DFT results

| crystal | space group | system | functional | remark | result |
|---|---|---|---|---|---|
| α-aluminum oxide | #167 | Y_Al-V_O associate, charge +2, atom: Y with 8 O at 2.08 to 3.03 Å, part of the defect | HSE06 ΔSCF on r2SCAN geometries | such values missed their lab check, which had only other elements | Y 3d XPS chemical shift vs. Y on the Al site (q = 0) 2.21 eV |
| wurtzite aluminum nitride | - | Sc_Al-Y_Al associate, charge 0, atom: Y with 5 N at 2.16 to 2.99 Å, part of the defect | PBEsol ΔSCF on r2SCAN geometries | such values missed their lab check, which had only other elements | Y 3d XPS chemical shift vs. Y on the Al site (q = 0) -0.03 eV |
| ordered Hf0.5Zr0.5O2 | #7 | Ti_Hf-Y_Hf associate, polar orthorhombic phase, Hf and Zr in alternate (001) planes, charge -1, atom: Y with 7 O at 2.15 to 2.36 Å, part of the defect | PBEsol ΔSCF on r2SCAN geometries | such values missed their lab check, which had only other elements | Y 3d XPS chemical shift vs. Y on the Hf site (q = -1) 0.12 eV |
| baddeleyite (zirconium dioxide) | - | Ge_Zr-Y_Zr associate, charge -1, atom: Y with 7 O at 2.17 to 2.40 Å, part of the defect | HSE06 ΔSCF on r2SCAN geometries | such values missed their lab check, which had only other elements | Y 3d XPS chemical shift vs. Y on the Zr site (q = -1) 0.32 eV |